Cs2NaMnH6 (space group P-3m1) was studied in optB88-vdW, where its maximum spin magnetic moment on a single atom equals 2.028 μB.